| Crystal | Space group | System | Functional | Result | expt. |
|---|---|---|---|---|---|
| AlB2-type B2Zr | - | - | r²SCAN+SOC | density of states within about 0.2 eV of the Fermi level 0.100 states/eV per atom | - |
| CdHgS2 | P3m1 | - | PBEsol | density 6.220 g/cm³; mean distance to the nearest neighbour 2.534 Å; lattice constant a 4.150 Å; lattice constant c 6.751 Å; mean distance from the S site to its 4 nearest neighbours 2.538 Å | - |
| NbRuSb | F-43m | constrained to the NbFeSb lattice | LDA | lowest optical phonon at the zone centre (negative if imaginary) 242.7 cm⁻¹ | - |
| AlRu | P-6m2 | constrained to the RuCu lattice | PBEsol | mean distance to the nearest neighbour 2.607 Å; mean distance from the Al site to its 12 nearest neighbours 2.614 Å | - |
| antiperovskite AlCSc3 | - | constrained to the Sc3PbC lattice | LDA | density of states within about 0.2 eV of the Fermi level 0.247 states/eV per atom | - |
| Ag3Cl4Li | Pm-3m | - | r²SCAN+D3(BJ) | theoretical band gap 1.63 eV | - |
| NbRu2Al | P4/mmm | - | PBEsol | lowest optical phonon at the zone centre (negative if imaginary) 163.1 cm⁻¹; resistivity from phonons at 300 K (in the basal plane) 19.10 μΩ cm; resistivity from phonons at 300 K (along c) 7.160 μΩ cm; electron-phonon coupling constant λ 0.141; electrons' mean free path at 300 K 26.58 nm | - |
| Na | P63/mmc | - | LDA | transverse speed of sound in a polycrystal 1.706 km/s; elastic Debye temperature 177.0 K | Debye temperature = 159 K (hcp, calorimetric); Na (Im-3m): transverse speed of sound = 1.62 km/s (at 12 MHz) |